Computed values

formula  space group  case  method  remark  net μ_spin per cell [Bohr magnetons]  largest single-site spin moment (m_max) [Bohr magnetons]
Ga2Al2P3As  No. 25  neutral Al on the P site (site 1 of 2), 32-atom host supercell  GGA-PBE  doubtful  0.243  0.020
In4P3Sb  I-42m  neutral P vacancy (site 2 of 2), 32-atom cell  GGA-PBEsol  doubtful  0.323  0.021
In2AlAs2Sb  No. 156  substitutional Si on the Sb site, -1.6% biaxial strain in the (0001) plane (indexed on the ordered cell), 1 in 4  HSE  doubtful  0.000  0.000
LiOH  No. 129  substitutional Pd on the Li site, biaxial ε_∥ = -1% on (001), doping level 1/8  GGA-PBE  -  1  0.691
SiO2  Pna21  neutral Cu interstitial, 24-atom cell  r²SCAN  -  1  0.243
KMn2As2  I4/mmm  Al substituting for Mn, 1 in 10  DFT-LDA  -  3.511  3.609
MgCdTe2  P3m1  neutral Mg vacancy, 36-atom cell  GGA-PBE  doubtful  0.488  0.086
InGa3Al2P6  No. 115  neutral Al on the P site (site 1 of 3), 24-atom host supercell  r²SCAN  doubtful: the moment doesn't fit the electron count, so bands are partly filled on this k-mesh  0.986  0.097
zinc-blende CdSe  -  substitutional Mn on the Cd site, x_Mn = 25%  GGA-PBEsol  -  5  4.205
K3TaNb2O9  No. 8  substitutional N on the O site (site 6 of 6), x_N = 11.1%  GGA-PBE  -  1  0.574
Sr2NiMoO6  No. 87  substitutional Cu on the Ni site, substitution level 1/4  r²SCAN  -  7  1.661
InGaAlSb3  No. 156  substitutional Si on the Al site, substitution level 1/4  HSE  doubtful  0.000  0.000